First-principles data

Rh deposition on an Rh(111) substrate by thermal ALD with sequential exposures to Rh(C5H7O2)(CO)<sub>2</sub> and H<sub>2</sub>, doses: 10 Pa for 2 s then 100 Pa for 10 s, with 5 s purges, acac: acetylacetonate by a mean-field microkinetic model on r2SCAN+rVV10//rev-vdW-DF2 (worse than guessing on published processes) (remark: this model missed its lab check; the model has no sink for the precursor's carbon, so any that stays limits growth; the slab's lower magnetic state isn't used; self-limited growth) -> net Rh GPC at 200 °C 2.8 atoms/nm², net Rh GPC at 300 °C 4.8 atoms/nm²
thermal ALD of RhSi on Si-terminated MnP-type RhSi(011) (b < a < c) using Rh(CH<sub>2</sub>CHCH<sub>2</sub>)(CO)<sub>2</sub> followed by SiH<sub>2</sub>I<sub>2</sub>, doses: 10 Pa for 2 s then 100 Pa for 10 s, with 5 s purges by a mean-field microkinetic model on r2SCAN+rVV10//rev-vdW-DF2 (worse than guessing on published processes) (remark: this model missed its lab check; growth from the precursor alone may be false; the model has no sink for the precursor's carbon, so any that stays limits growth; unlimited, CVD-like growth from an endless supply of gas, with solid C favoured; the amount may depend on the film's assumed reach) -> net Rh GPC at 400 °C 16 atoms/nm², net Si GPC at 400 °C 22 atoms/nm²